Computed values

formula  space group  case  functional  remark  result  experimental value
scheelite SrWO4  I41/a  -1.5% uniaxial strain along [110]  AK13  -  computed direct band gap 4.995 eV  -
orthorhombic TiBr2I2  Cmmm, No. 65  -  HSE06+D3  -  computed direct band gap 1.284 eV; orientationally averaged effective hole mass (harmonic average) 1.505 m₀  -
monoclinic Cu2HgGeSeTe3  Cm, No. 8  ε_biax = +2.4% in the (001) plane, all other strains zero  HSE  doubtful  computed direct band gap 0.228 eV  -
C10H10Cl2CdN6O2  P-1  at 2 GPa  HSE06+D3(BJ)  -  computed direct band gap 3.645 eV  -
orthorhombic ordered In0.5Ga0.5P0.5Sb0.5  P2221, No. 17  -  HSE  -  computed direct band gap 0.496 eV  -
Al2SnI6  R3  -  SCAN+rVV10  -  computed direct band gap 2.503 eV  -
cubic ordered SrZr0.5Hf0.5O3  Fm-3m, No. 225  in the Sr2ZrTiO6 lattice  HSE  -  computed direct band gap 5.271 eV  -
triclinic Sc4Ta2O11  P-1, No. 2  -  vdW-DF-cx  -  computed direct band gap 3.640 eV  -
monoclinic Ca2AgBiSe4  P2/m, No. 10  -  r²SCAN  -  computed direct band gap 1.115 eV  -
orthorhombic ordered YSc0.5Ga0.5N2  Pmm2, No. 25  in the Y2ScInN4 lattice  HSEsol  -  computed direct band gap 1.605 eV  -
trigonal Zr3PtS6Se2  P3m1, No. 156  -  LDA  -  computed direct band gap 0.950 eV  -
rhombohedral Zn4Be3Se3Te4  R3m, No. 160  -  HSE  -  computed direct band gap 1.874 eV  -
triclinic C16H14IN3S2  P1, No. 1  under an applied pressure of 4.5 GPa  r²SCAN+D3(BJ)  -  computed direct band gap 2.717 eV  -
InSeO3Cl  P21/m  -  B1WC  -  computed direct band gap 4.205 eV  -
monoclinic C7H3IN4  P21, No. 4  under an applied pressure of 4.5 GPa  HISS  -  computed direct band gap 3.467 eV; orientationally averaged effective hole mass (harmonic average) 1.157 m₀  -
rhombohedral Rb4BeAsP  R3m, No. 160  -  HSE  -  computed direct band gap 1.582 eV; orientationally averaged effective hole mass (harmonic average) 1.819 m₀  -
Sn3Ge2Si7  P3m1  -  LDA  doubtful: the gap is so narrow that the bands may be crossed or inverted  computed direct band gap 0.104 eV  -
hexagonal ZnTe  P6422, No. 181  -2% isotropic strain within the (10-10) plane  r²SCANh  -  computed direct band gap 1.403 eV  unstrained ZnTe (cubic, F-43m): band gap 2.25 eV (300 K)
tetragonal ordered Mg0.6Hg0.4S0.6Te0.4  I-4m2, No. 119  -  GGA-PBEsol  -  computed direct band gap 0.447 eV  -
tetragonal Rb2CsNbO4  I-42m, No. 121  -  evGW0@r²SCAN  -  computed direct band gap 5.466 eV  -
rhombohedral Zn3Ga2Se6  R3, No. 146  -1% isotropic strain within the (10-10) plane  HSE  -  computed direct band gap 2.250 eV  -
monoclinic Cd5ZnS3Te3  Cm, No. 8  -  AM05+U  -  computed direct band gap 0.648 eV  -
MgAl2O4  Cmcm  -  optB88-vdW  -  computed direct band gap 5.402 eV  -
triclinic ordered Cd0.8Mg0.2Se0.1S0.1Te0.8  P1, No. 1  under an applied pressure of 3 GPa  Hartree-Fock  -  computed direct band gap 7.534 eV  -